{"compound": "3C-SiC", "space_group": "F-43m", "system": "interstitial Si, 3C polytype, charge +2, spin 1, about C3v symmetry, nucleus: Si with 4 C at 1.82 to 2.01 Å and 1 Si at 2.38 Å, 2.38 Å from the atom with the most spin, mean of 3 alike", "method": "r²SCAN on HSE06 geometries", "remark": "the ground state is unsure; the cell is far too small for this state; the isotropic part lacks core polarization", "isotropic ²⁹Si hyperfine coupling a [MHz]": -3.79, "axial ²⁹Si hyperfine coupling b (A∥ = a + 2b) [MHz]": -0.73}